Computed values

lattice diffusion of La in Rh by RPBE (remark: the same calculation in r2SCAN missed its lab check) → total activation energy for diffusion 2.53 eV